When NbBeAlH8 (#111) is calculated with r2SCAN, the maximum local magnetic moment is 0.47 Bohr magnetons, the magnetic polarization J is 0.00 T, the Fermi-level spin polarization magnitude is 0.0 % and the magnetic energy difference ΔE = E_other − E_FM (lowest-energy other order) is -81 meV per magnetic atom.
We ran r2SCAN on GdWB (#189) and found that its maximum local magnetic moment is 7.04 Bohr magnetons, its magnetic polarization J is 0.00 T, its Fermi-level spin polarization magnitude is 0.0 % and its magnetic energy difference ΔE = E_other − E_FM (lowest-energy other order) is -7 meV per magnetic atom.
We ran r²SCAN+U on MnGe(BO3)2 (R-3) and found that its maximum local magnetic moment is 4.33 Bohr magnetons, its magnetic polarization J is 0.00 T and its magnetic energy difference ΔE = E_other − E_FM (lowest-energy other order) is -1 meV per magnetic atom.
When Cs2ReI6 (#225) is calculated with r²SCAN+rVV10, the maximum local magnetic moment is 2.12 Bohr magnetons, the magnetic polarization J is 0.00 T and the magnetic energy difference ΔE = E_other − E_FM (lowest-energy other order) is -16.3 meV per magnetic atom.
We ran r2SCAN on Fe2CoB (#62) and found that its maximum local magnetic moment is 2.45 Bohr magnetons, its magnetic polarization J is 1.87 T, its Fermi-level spin polarization magnitude is 47 % and its magnetic energy difference ΔE = E_other − E_FM (lowest-energy other order) is 146 meV per magnetic atom.
When CaMn4O8 (#8) is calculated with r²SCAN+U, the maximum local magnetic moment is 4.15 Bohr magnetons, the magnetic polarization J is 1.13 T and the magnetic energy difference ΔE = E_other − E_FM (lowest-energy other order) is 6 meV per magnetic atom.
We ran r²SCAN+U on ZnFeO3 (P-1) and found that its maximum local magnetic moment is 3.29 Bohr magnetons, its magnetic polarization J is 0.00 T and its magnetic energy difference ΔE = E_other − E_FM (lowest-energy other order) is -43 meV per magnetic atom.
When PaUTiO6 (#7) is calculated with r2SCAN, the maximum local magnetic moment is 1.72 Bohr magnetons, the magnetic polarization J is 0.31 T, the Fermi-level spin polarization magnitude is 100 % and the magnetic energy difference ΔE = E_other − E_FM (lowest-energy other order) is 6 meV per magnetic atom.